r2SCAN+rVV10 gives C6H6N6S (space group P21/c) a distance to the next valence band of 0.00 eV.

r2SCAN meta-GGA predicts that thorium titanate (ThTi2O6) (space group C2/m) has a distance to the next valence band of 0.16 eV.

r2SCAN meta-GGA gives monoclinic cadmium orthotellurate a distance to the next valence band of 0.00 eV.

r2SCAN+rVV10 predicts that C8H11Cl2N3O4 (space group P-1) has a distance to the next valence band of 0.07 eV.

r2SCAN+rVV10 gives Rb2LiNbS4 (space group Fddd) a distance to the next valence band of 0.00 eV.

r2SCAN+rVV10 gives B2F4 (space group P21/c) a distance to the next valence band of 0.00 eV.

r2SCAN+rVV10 gives Cs3Rb3CdBr8 (space group R-3m) a distance to the next valence band of 0.00 eV.

r2SCAN meta-GGA gives Zn2Ti2SnO7 (space group Cmcm) a distance to the next valence band of 0.32 eV.

r2SCAN+rVV10 predicts that C14H12ClNO2 (space group P-1) has a distance to the next valence band of 0.02 eV.

r2SCAN+rVV10 predicts that C12H14N10O (space group P-1) has a distance to the next valence band of 0.00 eV.

r2SCAN+rVV10 predicts that C11H9AuCl3N (space group P-1) has a distance to the next valence band of 0.02 eV.

r2SCAN meta-GGA gives potassium phosphate tribasic (K3PO4) (space group Pnma) a distance to the next valence band of 0.00 eV.

r2SCAN+rVV10 gives BiSiSe3 (space group R-3) a distance to the next valence band of 1.05 eV.

r2SCAN+rVV10 gives Ca(NH3)2Br2 (space group C2/m) a distance to the next valence band of 0.28 eV.

r2SCAN+rVV10 gives Rb4InAsCl12 (space group P4/mmm) a distance to the next valence band of 0.11 eV.

r2SCAN+rVV10 gives C4H4N6S2 (space group C2/c) a distance to the next valence band of 0.00 eV.

r2SCAN meta-GGA gives barium hexatitanate (BaTi6O13) (space group P-1) a distance to the next valence band of 0.02 eV.

r2SCAN+rVV10 predicts that MgGa2Te2Se2 (space group P1) has a distance to the next valence band of 0.12 eV.

r2SCAN+rVV10 predicts that C2H6AlBr3Te (space group Pbcm) has a distance to the next valence band of 0.00 eV.

r2SCAN+rVV10 predicts that Ga6GeTe10 (space group C2) has a distance to the next valence band of 0.06 eV.

r2SCAN+rVV10 predicts that C7H7N3OS (space group P-1) has a distance to the next valence band of 0.12 eV.

r2SCAN meta-GGA predicts that cubic zinc(II) selenide has a distance to the next valence band of 0.00 eV.

r2SCAN meta-GGA predicts that RaGa2Sb2O7 (space group R32) has a distance to the next valence band of 0.44 eV.

r2SCAN meta-GGA gives Ba2Ce3O8 (space group C2/m) a distance to the next valence band of 0.00 eV.

r2SCAN meta-GGA gives Cs2TlRh3F12 (space group R-3m) a distance to the next valence band of 0.10 eV.

r2SCAN meta-GGA gives SnP7 (space group P21/c) a distance to the next valence band of 0.10 eV.

r2SCAN+rVV10 predicts that Cs3In2Br9 (space group P63/mmc) has a distance to the next valence band of 0.00 eV.

r2SCAN meta-GGA predicts that Rb3SrHg2F9 (space group P-3m1) has a distance to the next valence band of 0.00 eV.

r2SCAN+rVV10 gives CsK2Au3As2 (space group R-3m) a distance to the next valence band of 0.00 eV.

r2SCAN+rVV10 predicts that C4H10N2 (space group P21/c) has a distance to the next valence band of 0.00 eV.

r2SCAN meta-GGA predicts that Sr4CaAu2O8 (space group I4/mmm) has a distance to the next valence band of 0.17 eV.

r2SCAN+rVV10 gives KVOCl4 (space group C2) a distance to the next valence band of 0.12 eV.